First-principles data

At the PBE level, barium strontium titanium oxide (Ba2SrTi3O9) (P3m1) (+2% uniaxial strain along [1-100], other dimensions held) shows a mean distance to the nearest neighbour of 2.049 Å, a shortest distance from Ti to its first shell of neighbours of 1.861 Å and a longest distance from Ti to its first shell of neighbours of 1.889 Å.
According to PBE+D3(BJ), Ga8Te2Se5S (P3m1) (-1.5% uniaxial strain along [11-20], other dimensions held) has a mean distance to the nearest neighbour of 2.474 Å, a shortest distance from Ga to its first shell of neighbours of 2.408 Å and a longest distance from Ga to its first shell of neighbours of 2.612 Å.
At the PBEsol level, In2Al5As7 (I-4m2) (+3% biaxial strain in the (110) plane, other dimensions held) shows a mean distance to the nearest neighbour of 2.539 Å, a shortest distance from As to its first shell of neighbours of 2.514 Å and a longest distance from As to its first shell of neighbours of 2.658 Å.
According to PBE, TiLaAsO6 (P312) (on the lattice of LaTiSbO6) has a mean distance to the nearest neighbour of 1.984 Å and a mean distance from the As site to its 6 nearest neighbours of 1.901 Å.
According to PBE, InGaPAs (R3m) (on the lattice of InGaPSb) has a mean distance to the nearest neighbour of 2.551 Å and a mean distance from the As site to its 4 nearest neighbours of 2.665 Å.
According to PBEsol, TiNbRu2 (P4/mmm) (on the lattice of TiMoRu2) has a mean distance to the nearest neighbour of 2.619 Å and a mean distance from the Nb site to its 14 nearest neighbours of 2.867 Å.
At the PBE level, Ag5HgSbO6 (P-31c) (-3.6% biaxial strain in the (11-20) plane, other dimensions held) shows a mean distance to the nearest neighbour of 2.083 Å, a shortest distance from Sb to its first shell of neighbours of 2.006 Å and a longest distance from Sb to its first shell of neighbours of 2.011 Å.
At the r2SCAN level, lead metastannate (Pm-3m) (on the lattice of PbTiO3) shows a mean distance to the nearest neighbour of 2.131 Å and a mean distance from the Sn site to its 6 nearest neighbours of 1.968 Å.
According to PBEsol, Ge3Si (R3m) (+2.4% biaxial strain in the (11-20) plane, other dimensions held) has a mean distance to the nearest neighbour of 2.457 Å, a shortest distance from Si to its first shell of neighbours of 2.451 Å and a longest distance from Si to its first shell of neighbours of 2.475 Å.
According to PBEsol, rutile niobium dioxide (remark: doubtful) has a mean distance to the nearest neighbour of 2.008 Å, a lattice constant a of 4.910 Å and a mean distance from the Nb site to its 6 nearest neighbours of 2.039 Å. Experimentally, it has a = 4.84 Å (rutile).
At the PBE level, indium gallium arsenide (InGa2As3) (Cm) (+1.5% shear strain between [100] and [010]) shows a mean distance to the nearest neighbour of 2.523 Å, a shortest distance from Ga to its first shell of neighbours of 2.467 Å and a longest distance from Ga to its first shell of neighbours of 2.563 Å.
According to PBEsol, Ta2O5 (Pmmn) (+2.25% biaxial strain in the (001) plane, other dimensions held) has a mean distance to the nearest neighbour of 1.964 Å, a shortest distance from Ta to its first shell of neighbours of 1.934 Å and a longest distance from Ta to its first shell of neighbours of 2.244 Å.
According to PBEsol, tantalum niobium nitride (TaNb3N4) (C2) (+2.25% shear strain between [100] and [001]) has a mean distance to the nearest neighbour of 2.202 Å, a shortest distance from Ta to its first shell of neighbours of 2.200 Å and a longest distance from Ta to its first shell of neighbours of 2.244 Å.
According to PBE, Ru4GeSi3 (R3) (+4.5% biaxial strain in the (11-20) plane, other dimensions held) has a mean distance to the nearest neighbour of 2.431 Å, a shortest distance from Ge to its first shell of neighbours of 2.496 Å and a longest distance from Ge to its first shell of neighbours of 3.132 Å.
At the PBEsol level, YbHfWO6 (P4mm) (remark: doubtful) shows a mean distance to the nearest neighbour of 1.980 Å.
At the PBE level, Fe5Ni (Cmmm) (+6.75% shear strain between [100] and [010]) shows a mean distance to the nearest neighbour of 2.466 Å, a shortest distance from Fe to its first shell of neighbours of 2.462 Å and a longest distance from Fe to its first shell of neighbours of 2.487 Å.